DFT results

formula & symmetry & case & method & remark & defect formation energy [eV] \\
\hline
Ba-Y-Ag-Bi compound Ba$_{2}$YAg$_{3}$Bi$_{4}$ & P$\bar{4}$m2 & neutral barium vacancy, 30-atom host supercell, chemical potentials taken from the elemental phases & r²SCAN & - & 2.43 \\
Pt-Ag compound Pt$_{8}$Ag & I4/mmm & neutral platinum vacancy (next to 10 Pt), Pt-rich environment, 27 atoms per supercell & r²SCAN & - & 1.37 \\
sodium yttrium oxide (NaYO$_{2}$) & C2/c & neutral lithium interstitial, 32-atom host supercell, chemical potentials taken from the elemental phases & MACE-MPA-0+D3(BJ) (machine-learned potential) & - & 0.32 \\
Sr-In-Ga compound SrIn$_{4}$Ga$_{3}$ & P4/mmm & neutral hydrogen interstitial, 32-atom host supercell, chemical potentials taken from the elemental phases & r²SCAN & - & 0.79 \\
magnesium copper tin selenide (MgCu$_{2}$SnSe$_{4}$) & I$\bar{4}$2m & neutral magnesium-on-copper antisite, 32-atom host supercell, chemical potentials taken from the elemental phases & SOGGA & doubtful: it includes the strain energy of another functional's geometry & -1.27 \\
Y-Ga compound Y$_{5}$Ga$_{3}$ & C2/m & neutral yttrium vacancy (site 4 of 4), Y-rich environment, 32 atoms per supercell & HSE & doubtful: it includes the strain energy of another functional's geometry & 2.94 \\
Mn2Ga2Ge & P-3m1 & neutral Ge-on-Mn antisite, 30-atom cell, from the pure elements & HSE & doubtful: it includes the strain energy of another functional's geometry & 0.88 \\
Zr3Nb2Ge3 & P63/mcm & neutral Ge vacancy, 32-atom cell, from the pure elements & HSE & doubtful: it includes the strain energy of another functional's geometry & 4.21 \\
ZrAgZnSn & Pmmm & neutral Zr-on-Zn antisite, 32-atom cell, from the pure elements & r2SCAN+rVV10 & - & 0.24 \\
Au5Ag4Zn4 & P-1 & neutral Au-on-Ag antisite, 26-atom cell, from the pure elements & HSE & doubtful: it includes the strain energy of another functional's geometry & -0.16 \\
TiCuAl & I4mm & neutral Ti vacancy, 27-atom cell, from the pure elements & DFT-LDA & doubtful: it includes the strain energy of another functional's geometry & 2.62 \\
Ca3La2 & R-3m & neutral La vacancy, 35-atom cell, Ca-rich & HSE & doubtful: it includes the strain energy of another functional's geometry & 1.93 \\
francium rubidium antimonide (FrRbSb$_{3}$) & Fmmm & neutral rubidium-on-francium antisite, 30-atom host supercell, chemical potentials taken from the elemental phases & HSE & - & 0.03 \\
Au8CuSn2 & Immm & neutral Au vacancy (10-fold site), 33-atom cell, from the pure elements & rev-vdW-DF2 & doubtful: it includes the strain energy of another functional's geometry & 0.63 \\
In3AlP3As & Cm & neutral In-on-P antisite (site 1 of 2), 32-atom cell, from the pure elements & r2SCAN+D3(BJ)-ATM & doubtful: it includes the strain energy of another functional's geometry & 2.97 \\
palladium chromium telluride (PdCr$_{2}$Te$_{4}$) & I4$_{1}$/amd & neutral palladium-on-tellurium antisite, 28-atom host supercell, chemical potentials taken from the elemental phases & PET-OMat-S (machine-learned potential) & - & 1.96 \\